When the hydrogen-containing Σ = 3 (110) twist boundary in body-centred cubic Mo (segregant areal density 1.19 nm^-2) is calculated with DFT (r2SCAN) (remark: this method missed its lab check), the impurity segregation energy at its preferred segregation site, relative to its preferred site in bulk molybdenum (negative if bound) is -0.56 eV. We ran r2SCAN-D4//ωB97X-D3(BJ) on the gas-phase dissociative ionization e⁻ + P(NMe2)2 → P(NMe2)⁺ + NMe2 + 2 e⁻ (remark: not checked against measurements) and found that its 0 K thermochemical threshold energy is 9.45 eV. When the gas-phase dissociative ionization e⁻ + TeH(SMe) → Te(SMe) + H⁺ + 2 e⁻ is calculated with CCSD(T)//ωB97X-D3(BJ) (remark: not checked against measurements), the 0 K thermochemical threshold energy is 16.15 eV. We ran hybrid DFT (HSE06) on Ag-for-In substitution in a freestanding monolayer of InSe (remark: such sites, shapes and spins missed their lab check) and found that its total spin magnetisation (q = -2) is 0.0 μ_B, its distance from Ag to the nearest In atom, charge state q = -2 is 2.69 Å and its Bader charge of the Ag atom in charge state -2 is 0.09 e. When thermal ALD of CoSi2 on Si-terminated CoSi2(111) from Co(tmeda)Cl2, then SiHCl3, then H2 (doses: 10 Pa for 2 s then 100 Pa for 10 s then 100 Pa for 10 s, with 5 s purges, tmeda: tetramethylethylenediamine) is calculated with a mean-field microkinetic model on optB88-vdW//rev-vdW-DF2 (worse than guessing on published processes) (remark: this model missed its lab check; growth from the precursor alone may be false; the precursor already loosens a ligand as it lands; the model has no sink for the precursor's carbon, so any that stays limits growth; some by-products' volatility is assumed; saturation is unsure, as dense layers rebuild the surface; self-limited growth, off the film's composition), the net Co GPC at 200 °C is 0.47 atoms/nm², the net Si GPC at 200 °C is 0.23 atoms/nm², the net Co GPC at 300 °C is 6.5 atoms/nm², the net Si GPC at 300 °C is 2.2 atoms/nm², the net Co GPC at 400 °C is 5.5 atoms/nm² and the net Si GPC at 400 °C is 0.45 atoms/nm². When the etch step *Hf + *OH + HCl(g) + H2O(g) → *Hf-Cl + H2O(g) + H2O(g) (HCl turning OH into H2O, with H2O as the proton's relay) on (-111) surface of hydroxylated monoclinic HfO2, 2.3 bridging and 2.3 terminal OH/nm² (1.31 nm² surface cell) is calculated with RPBE//r2SCAN+rVV10 (remark: not checked against measurements; a better way to the gas may need less; no saddle was found; the barrier from the intact adsorbed state is unknown), the max_(i<j) (E_j − E_i) along the reaction path, including desorption is 1.27 eV. When an O vacancy in amorphous In-Ga-Zn oxide (In:Ga:Zn = 2:1:2) (161-atom sample no. 3) is calculated with hybrid DFT (HSE06) (remark: a learned potential made the glass; not checked against measurements), the long-range migration enthalpy E_m from the ground-state site, q = +2 is 1.35 eV. We ran ωB97M-V//ωB97X-D3(BJ) on the exchange reaction NbBr5(g) + Al(CH3)3(g) → Nb(CH3)Br4(g) + Al(CH3)2Br(g) (remark: not checked against measurements; one step's saddle wasn't found in DFT) and found that its TS enthalpy at 298 K relative to separated reactants (singlet pathway, step 2 of 2) is -67.4 kJ mol⁻¹. We ran RPBE//rev-vdW-DF2 on RhCl(CO)2 on Cl/Rh(111) at an Cl precoverage of 3.0 atoms/nm² (surface cell area 1.01 nm²) (remark: the same calculation in rev-vdW-DF2 missed its lab check on clean surfaces) and found that its binding energy to the surface (negative if bound) is -1.64 eV and its E_ads − E_ads(clean surface), positive if weaker is 0.28 eV. We ran RPBE//rev-vdW-DF2 on the ligand dissociation step RuO(Me-amd)(ad) → RuO(ad) + Me-amd(ad) on ruthenium (10-11) (Me-amd: N,N'-dimethylacetamidinate) and found that its energy barrier for the surface reaction from the adsorbed initial state is 0.02 eV. We ran HSE06 ΔSCF on r2SCAN+rVV10 geometries on a surface Si atom (bonded to O and 2 C, and to F of the adsorbate; 1.4 Å below the adsorbate-free surface's top heavy atom; one of 2 alike) beside reacted ClF3 (split into CH3Cl (with CH3 from the slab, with no bond to the surface), CH3F (with CH3 from the slab, with no bond to the surface) and 2 × F (on Si)) on α-cristobalite SiO2 (101) with a trimethylsiloxy grafting density of 2.4 nm⁻² and a surface OH density of 2.4 nm⁻² (adsorbate coverage of 0.61 per nm²) (remark: its lab check passed, but had no case like this; one of several forms of this termination; other products may be lower) and found that its E_B(Si 2p3/2) (adsorbate-free surface E_vac = 0, calibrated to one experimental line) is 106.89 eV and its silicon 2p3/2 core-electron binding energy shift (ΔCEBE) from the same level in the substrate is -0.98 eV. When a Zn atom (bonded to 4 O at 1.92 to 2.02 Å) in a-Ga-Zn-O (cation ratio Ga:Zn = 1:1) (non-defective cell, melt-quench realization 1) is calculated with r2SCAN with semicore states (remark: such values missed their lab check; a learned potential made the glass), the C_Q(⁶⁷Zn) is 10.9 MHz.